Simulation summary

formula  space group  functional  result
tetragonal CuIn4AlTe8  P-42m, No. 111  mBEEF  hole effective mass (harmonic mean over directions) 0.324 m₀
monoclinic As2OSe2  C2/m, No. 12  r²SCAN+D3(BJ)  D_calc 4.945 g/cc; nearest-neighbor distance averaged over all atoms 2.169 angstrom; lattice parameter a 14.07 angstrom; lattice constant b 3.541 angstrom; unit-cell edge length c 8.993 angstrom; β angle of the conventional unit cell 104.0 deg
HfZrS2Te2  P-3m1  r²SCAN  D(E) averaged from about 0.2 eV below to about 0.2 eV above E_F 0.269 states/eV per atom
orthorhombic B3PAsSb  Imm2, No. 44  r²SCAN  hole effective mass (harmonic mean over directions) 0.228 m₀